[MACE-MPA-0 (machine-learned potential)] Tl2O, sheet: E_f = -0.67 eV atom⁻¹
[PBEsol] AsB2In2N2Sb (space group R3m, No. 160), 1 + 1 superlattice: E_f = 0.00 eV atom⁻¹
[MACE-MPA-0 (machine-learned potential)] AgO3Ta (space group R-3c, No. 167): E_f = -2.15 eV atom⁻¹
[PBEsol] AlNa6SnZn (space group Cm, No. 8), 1 + 1 superlattice (remark: doubtful: it includes the strain energy of another functional's geometry): E_f = -0.01 eV atom⁻¹
[PET-MAD-S 1.6 (machine-learned potential)] Al2In4NPSb4 (space group P-4m2, No. 115), 2 + 2 superlattice: E_f = -0.10 eV atom⁻¹
[r2SCAN] ordered RbLiSe0.5S0.5 (space group Pmm2, No. 25), 3 + 3 superlattice: E_f = -1.40 eV atom⁻¹
[PET-OMAD-S (machine-learned potential)] rock-salt AlAs (space group Fm-3m): E_f = -0.23 eV atom⁻¹; vs experiment: AlAs (F-43m): formation enthalpy -27.8 kcal/mol, or -0.603 eV/atom (298 K)
[MACE-MPA-0 (machine-learned potential)] ordered Hf0.25Zr0.25Ti0.5N (space group Cm, No. 8), 1 + 1 superlattice: E_f = -1.74 eV atom⁻¹
[PET-OMAD-S (machine-learned potential)] Ge2MoTi (space group P-6m2, No. 187): E_f = -0.31 eV atom⁻¹
[PBE+D3(BJ)] GeI2LaLu, sheet: E_f = -1.34 eV atom⁻¹
[PET-OMat-S (machine-learned potential)] Ag2Cu2NiPdSn2 (space group Pm, No. 6), 1 + 1 superlattice: E_f = -0.06 eV atom⁻¹
[PBE] CoNiTa4 (space group P4/nmm, No. 129), 2 + 2 superlattice (remark: doubtful: it includes the strain energy of another functional's geometry): E_f = 0.30 eV atom⁻¹
[MACE-MPA-0+D3(BJ) (machine-learned potential)] ordered Sr3Sn0.5Ge0.5O (space group Pmma, No. 51), 2 + 2 superlattice: E_f = -1.61 eV atom⁻¹
[PET-OMAD-S (machine-learned potential)] Sb2SnTe4, sheet (remark: doubtful: it includes the strain energy of another functional's geometry): E_f = -0.12 eV atom⁻¹
[LAK] ordered In0.5Ga0.5P0.5Sb0.5 (space group P3m1, No. 156) (remark: doubtful: it includes the strain energy of another functional's geometry): E_f = -0.18 eV atom⁻¹
[r2SCAN] S2Se2SnTa (space group Pm, No. 6), 1 + 1 superlattice (remark: doubtful: it includes the strain energy of another functional's geometry): E_f = -0.73 eV atom⁻¹